Simulation summary

Within transition-state theory on rev-vdW-DF2//r²SCAN+rVV10, the reaction HfI4 → HfI3* + I* on bare Co(0001) (0.84 nm² cell, gas at 10 Pa) (remark: this method missed its lab check on sticking probabilities) is found to have an Arrhenius parameter E$_a$ for the rate constant from the adsorbed state at 250 °C of 0.31 eV, a log10 of the rate constant from the adsorbed state in s⁻¹ at 250 °C of 9.2, a log10 of the reverse rate constant in s⁻¹ at 250 °C of 10.2 and a log10 of the forward rate per site in s⁻¹ at 250 °C, ignoring the reverse reaction of 3.9.
The reaction [C6H5S]* + Hf(NMe2)4 → NMe2* + [C6H5S]Hf(NMe2)3 (Hf(NMe2)4 = tetrakis(dimethylamido)hafnium) at a full inhibitor layer of benzenethiol (bound by PhSH → C6H5S* + ½ H2; 5.4 per nm²), less one molecule per cell, on bare (111) face of copper (cell footprint 1.48 nm², gas pressure set to 10 Pa) was studied in transition-state theory on r²SCAN+rVV10 (remark: not checked against measurements; a higher saddle may lie on the way; an inhibitor lifts off the surface, over an unknown barrier; from a constrained structure, not a true saddle; with estimated vibrations), where its Arrhenius parameter E$_a$ for the rate constant from the adsorbed state at 250 °C equals 2.43 eV, its log₁₀ of the Arrhenius prefactor for the surface reaction starting from the adsorbed state, in s⁻¹, at 250 °C equals 9.9, its log10 of the rate constant from the adsorbed state in s⁻¹ at 250 °C equals -13.5, its log10 of the reverse rate constant in s⁻¹ at 250 °C equals 7.9 and its log10 of the probability of reaction per gas-surface collision at 250 °C equals -27.3.
Within transition-state theory on r²SCAN+rVV10, the reaction O-H* + SiMe3(NHSiMe3) → O-SiMe3* + SiMe3(NH2) (SiMe3(NHSiMe3) = hexamethyldisilazane) on amorphous SiO$_2$ with a methylated surface, used as a model of SiOCH, having 2.8 Si-CH$_3$ and 1.4 OH per square nanometer (cell footprint 1.45 nm², gas pressure set to 10 Pa) (remark: this method missed its lab check on sticking probabilities; one patch of a glass that a learned potential made; the slab may have a lower form) is found to have an Arrhenius parameter E$_a$ for the rate constant from the adsorbed state at 250 °C of 0.86 eV, a log₁₀ of the Arrhenius prefactor for the surface reaction starting from the adsorbed state, in s⁻¹, at 250 °C of 11.6, a log10 of the rate constant from the adsorbed state in s⁻¹ at 250 °C of 3.3, a log10 of the reverse rate constant in s⁻¹ at 250 °C of -0.3 and a log10 of the probability of reaction per gas-surface collision at 250 °C of -7.0.
The reaction aniline → NHPh* + H* (by N-H scission, opening one of the surface's Si-N bonds) on a-Si$_3$N$_4$ with 4.3 F/nm² and 4.3 NH/nm² (cell footprint 1.16 nm², gas pressure set to 10 Pa) was studied in transition-state theory on rev-vdW-DF2//r²SCAN+rVV10 (remark: this method missed its lab check on sticking probabilities; its edge-sharing tetrahedra may be unusually reactive; one patch of a glass that a learned potential made; the slab has a lower form), where its Arrhenius parameter E$_a$ for the rate constant from the adsorbed state at 250 °C equals 1.04 eV, its log10 of the rate constant from the adsorbed state in s⁻¹ at 250 °C equals 2.8, its log10 of the reverse rate constant in s⁻¹ at 250 °C equals -0.3 and its log10 of the forward rate per site in s⁻¹ at 250 °C, ignoring the reverse reaction equals -4.4.
The reaction HfCp(NMe2)3 → C11H22HfN3* + H* (by C-H scission; HfCp(NMe2)3 = (cyclopentadienyl)tris(dimethylamido)hafnium) on bare (0001) face of ruthenium (cell footprint 1.01 nm², gas pressure set to 10 Pa) was studied in transition-state theory on optB88-vdW//r²SCAN+rVV10 (remark: r2SCAN+rVV10 missed its lab check on sticking probabilities; crowded by its periodic images), where its Arrhenius parameter E$_a$ for the rate constant from the adsorbed state at 250 °C equals 0.36 eV, its log10 of the rate constant from the adsorbed state in s⁻¹ at 250 °C equals 9.6, its log10 of the reverse rate constant in s⁻¹ at 250 °C equals 4.5 and its log10 of the probability of reaction per gas-surface collision at 250 °C equals 0.0.
Within transition-state theory on rev-vdW-DF2//r²SCAN+rVV10, the reaction O-H* + HfCp(OMe)3 → O-Hf(C5H5)(OMe)2* + MeOH (HfCp(OMe)3 = (cyclopentadienyl)trimethoxohafnium) on amorphous HfO2 with 6.7 OH per nm² (1.19 nm² cell, gas at 10 Pa) (remark: this method missed its lab check on sticking probabilities; one patch of a glass that a learned potential made) is found to have an Arrhenius parameter E$_a$ for the rate constant from the adsorbed state at 250 °C of 0.70 eV, a log10 of the rate constant from the adsorbed state in s⁻¹ at 250 °C of 7.0 and a log10 of the probability of reaction per gas-surface collision at 250 °C of 0.0.
Within transition-state theory on rev-vdW-DF2//r²SCAN+rVV10, the reaction EtI → C2H4* + I* + H* (in which further bonds part too; EtI = iodoethane) on bare (110) face of tungsten (cell footprint 1.13 nm², gas pressure set to 10 Pa) (remark: this method missed its lab check on sticking probabilities; a structure isn't fully relaxed) is found to have an Arrhenius parameter E$_a$ for the rate constant from the adsorbed state at 250 °C of 0.09 eV, a log10 of the rate constant from the adsorbed state in s⁻¹ at 250 °C of 11.7 and a log10 of the probability of reaction per gas-surface collision at 250 °C of 0.0.
The reaction O-H* + Ru(chd)(CO)3 → O-Ru(CO)3(chd·H)* (Ru(chd)(CO)3 = tricarbonyl(1,3-cyclohexadiene)ruthenium) on amorphous MoO3 with 4.1 OH per nm² (a model of molybdenum's native oxide) (1.46 nm² cell, gas at 10 Pa) was studied in transition-state theory on rev-vdW-DF2//r²SCAN+rVV10 (remark: this method missed its lab check on sticking probabilities; an electron probably moves on adsorption; one patch of a glass that a learned potential made; with estimated vibrations), where its Arrhenius parameter E$_a$ for the rate constant from the adsorbed state at 250 °C equals 0.88 eV, its log10 of the rate constant from the adsorbed state in s⁻¹ at 250 °C equals 4.1 and its log10 of the forward rate per site in s⁻¹ at 250 °C, ignoring the reverse reaction equals -2.4.
The reaction [C4H9S]* + SiH2I2 → I* + [C4H9S]SiH2I at a full inhibitor layer of butanethiol (bound by BuSH → C4H9S* + ½ H2; 5.6 per nm²) on bare TiN(100) (1.78 nm² cell, gas at 10 Pa) was studied in transition-state theory on rev-vdW-DF2//r²SCAN+rVV10 (remark: not checked against measurements; a higher saddle may lie on the way; an unconfirmed saddle; other bonds change too; the reference layer relaxed to a lower form; with estimated vibrations), where its Arrhenius parameter E$_a$ for the rate constant from the adsorbed state at 400 °C equals 1.94 eV, its log10 of the rate constant from the adsorbed state in s⁻¹ at 400 °C equals -1.1, its log10 of the reverse rate constant in s⁻¹ at 400 °C equals 1.4 and its log10 of the probability of reaction per gas-surface collision at 400 °C equals -17.1.
The reaction N-H* + Hf(OiPr)4 → N-Hf(OiPr)3* + iPrOH (Hf(OiPr)4 = tetraisopropoxohafnium) on AlN(0001) surface terminated by NH$_2$ on three quarters of the top Al and by NH$_3$ on the remaining quarter (cell footprint 1.00 nm², gas pressure set to 10 Pa) was studied in transition-state theory on optB88-vdW//r²SCAN+rVV10 (remark: r2SCAN+rVV10 missed its lab check on sticking probabilities; a lower path may exist; crowded by its periodic images; the polar slab has an unscreened field), where its Arrhenius parameter E$_a$ for the rate constant from the adsorbed state at 250 °C equals 0.92 eV, its log10 of the rate constant from the adsorbed state in s⁻¹ at 250 °C equals 2.4, its log10 of the reverse rate constant in s⁻¹ at 250 °C equals 0.7 and its log10 of the probability of reaction per gas-surface collision at 250 °C equals -3.7.
Within transition-state theory on optB88-vdW//r²SCAN+rVV10, the reaction Ru(tmm)(CO)3 → Ru(tmm)(CO)2* + CO (Ru(tmm)(CO)3 = tricarbonyl(trimethylenemethane)ruthenium) at a full inhibitor layer of acetylacetone (enol) (bound by Hacac + OH* → C5H7O2* + H2O; 3.0 per nm²), less one molecule per cell, on hydroxylated monoclinic ZrO$_2$ ($\bar{1}$11) surface with a bridging OH density of 4.5 nm⁻² (cell footprint 1.33 nm², gas pressure set to 10 Pa) (remark: not checked against measurements; a spectator ligand has slipped on or left its metal; the reference layer relaxed to a lower form; with estimated vibrations) is found to have an Arrhenius parameter E$_a$ for the rate constant from the adsorbed state at 250 °C of 1.85 eV, a log10 of the rate constant from the adsorbed state in s⁻¹ at 250 °C of -4.9, a log10 of the reverse rate constant in s⁻¹ at 250 °C of 10.2 and a log10 of the probability of reaction per gas-surface collision at 250 °C of -16.3.
Within transition-state theory on r²SCAN+rVV10, the reaction Hf(NMe2)4 → C8H23HfN4* + H* (by C-H scission; Hf(NMe2)4 = tetrakis(dimethylamido)hafnium) at a full inhibitor layer of bis(dimethylamino)dimethylsilane (bound by SiMe2(NMe2)2 → SiC6H17N2* + ½ H2; 1.2 per nm²) on bare (111) face of platinum (cell footprint 1.67 nm², gas pressure set to 10 Pa) (remark: not checked against measurements; an unconfirmed saddle; other bonds change too; with estimated vibrations) is found to have an Arrhenius parameter E$_a$ for the rate constant from the adsorbed state at 250 °C of 0.65 eV, a log₁₀ of the Arrhenius prefactor for the surface reaction starting from the adsorbed state, in s⁻¹, at 250 °C of 13.1, a log10 of the rate constant from the adsorbed state in s⁻¹ at 250 °C of 6.9, a log10 of the reverse rate constant in s⁻¹ at 250 °C of 4.3 and a log10 of the probability of reaction per gas-surface collision at 250 °C of -0.4.
Within transition-state theory on r²SCAN+rVV10, the reaction O-H* + MoCl5 → O-MoCl4* + HCl at a full inhibitor layer of acetic acid (bound by AcOH + OH* → C2H3O2* + H2O; 3.9 per nm²), less one molecule per cell, on amorphous Ta$_2$O$_5$ surface bearing 4.7 OH groups per nm² (cell footprint 1.27 nm², gas pressure set to 10 Pa) (remark: not checked against measurements; one patch of a glass that a learned potential made; the slab has a lower form; with estimated vibrations) is found to have an Arrhenius parameter E$_a$ for the rate constant from the adsorbed state at 400 °C of 1.16 eV, a log₁₀ of the Arrhenius prefactor for the surface reaction starting from the adsorbed state, in s⁻¹, at 400 °C of 13.2, a log10 of the rate constant from the adsorbed state in s⁻¹ at 400 °C of 4.5, a log10 of the reverse rate constant in s⁻¹ at 400 °C of 6.9 and a log10 of the probability of reaction per gas-surface collision at 400 °C of -0.2.
The reaction Mo(PhEt)2 → C16H19Mo* + H* (by C-H scission; Mo(PhEt)2 = bis(ethylbenzene)molybdenum) at a full inhibitor layer of acetic acid (bound by AcOH → C2H3O* + O* + ½ H2; 3.9 per nm²), less one molecule per cell, on bare Mo(110) (1.54 nm² cell, gas at 10 Pa) was studied in transition-state theory on rev-vdW-DF2//r²SCAN+rVV10 (remark: not checked against measurements; an unconfirmed saddle; the adsorbed precursor is ionized, so this holds only at about one per cell; the inhibitors move aside, over an unknown barrier; with estimated vibrations), where its Arrhenius parameter E$_a$ for the rate constant from the adsorbed state at 250 °C equals 0.15 eV and its log10 of the rate constant from the adsorbed state in s⁻¹ at 250 °C equals 11.0.
The reaction O-H* + MoCl5 → O-MoCl4* + HCl at a full inhibitor layer of HCOOH (bound by HCOOH + OH* → CHO2* + H2O; 4.5 per nm²), less one molecule per cell, on amorphous Al$_2$O$_3$ surface bearing 7.2 OH groups per nm² (cell footprint 1.11 nm², gas pressure set to 10 Pa) was studied in transition-state theory on HSE06-D3(BJ)//r²SCAN+rVV10 (remark: not checked against measurements; one patch of a glass that a learned potential made; the slab has a lower form; with estimated vibrations), where its Arrhenius parameter E$_a$ for the rate constant from the adsorbed state at 400 °C equals 2.12 eV, its log10 of the rate constant from the adsorbed state in s⁻¹ at 400 °C equals -2.6, its log10 of the reverse rate constant in s⁻¹ at 400 °C equals 3.5 and its log10 of the probability of reaction per gas-surface collision at 400 °C equals -8.2.
Within transition-state theory on optB88-vdW//r²SCAN+rVV10, the reaction Hf(NMe2)4 → C8H23HfN4* + H* (by C-H scission; Hf(NMe2)4 = tetrakis(dimethylamido)hafnium) at a full inhibitor layer of acetic acid (bound by AcOH → C2H3O2* + H*; 3.2 per nm²), less one molecule per cell, on clean (001) surface of C54-type TiSi$_2$ (cell footprint 1.57 nm², gas pressure set to 10 Pa) (remark: not checked against measurements; the slab has a lower form; with estimated vibrations) is found to have an Arrhenius parameter E$_a$ for the rate constant from the adsorbed state at 250 °C of 1.18 eV, a log10 of the rate constant from the adsorbed state in s⁻¹ at 250 °C of 1.7, a log10 of the reverse rate constant in s⁻¹ at 250 °C of 9.8 and a log10 of the probability of reaction per gas-surface collision at 250 °C of -5.8.
Within transition-state theory on rev-vdW-DF2//r²SCAN+rVV10, the reaction [C4H9S]* + HfCl4 → Cl* + [C4H9S]HfCl3* at a full inhibitor layer of butanethiol (bound by BuSH → C4H9S* + H*; 4.4 per nm²) on clean NiSi(010) facet (space group No. 62 in the Pnma setting, shortest lattice vector b) (cell footprint 1.13 nm², gas pressure set to 10 Pa) (remark: not checked against measurements; the slab has a lower form; with estimated vibrations) is found to have an Arrhenius parameter E$_a$ for the rate constant from the adsorbed state at 250 °C of 0.73 eV, a log10 of the rate constant from the adsorbed state in s⁻¹ at 250 °C of 4.6 and a log10 of the forward rate per site in s⁻¹ at 250 °C, ignoring the reverse reaction of -3.6.
The reaction C3H9OSi* + H2 → C3H10OSi + H* at a full inhibitor layer of (dimethylamino)trimethylsilane (bound by SiMe3(NMe2) + H* → SiC3H9* + C2H7N; 3.4 per nm²) on amorphous TiO$_2$ surface bearing 4.1 OH groups per nm² (cell footprint 1.46 nm², gas pressure set to 10 Pa) was studied in transition-state theory on ωB97M-V//r²SCAN+rVV10 (remark: r2SCAN+rVV10 missed its lab check on layers' densities and losses; one patch of a glass that a learned potential made), where its Arrhenius parameter E$_a$ for the rate constant from the adsorbed state at 250 °C equals 1.78 eV, its log10 of the rate constant from the adsorbed state in s⁻¹ at 250 °C equals -6.3, its log10 of the reverse rate constant in s⁻¹ at 250 °C equals 11.7 and its log10 of the probability of reaction per gas-surface collision at 250 °C equals -19.4.
Within transition-state theory on r²SCAN+rVV10, the reaction Si-H* + HfCl4 → Si-Cl* + HfHCl3 on H-terminated Si$_{0.5}$Ge$_{0.5}$(100)-(2×1) (one H per dimer atom) (cell footprint 1.22 nm², gas pressure set to 10 Pa) (remark: this method missed its lab check on sticking probabilities; one random arrangement of the alloy) is found to have an Arrhenius parameter E$_a$ for the rate constant from the adsorbed state at 250 °C of 1.14 eV, a log₁₀ of the Arrhenius prefactor for the surface reaction starting from the adsorbed state, in s⁻¹, at 250 °C of 12.0, a log10 of the rate constant from the adsorbed state in s⁻¹ at 250 °C of 1.1, a log10 of the reverse rate constant in s⁻¹ at 250 °C of 11.0 and a log10 of the probability of reaction per gas-surface collision at 250 °C of -11.3.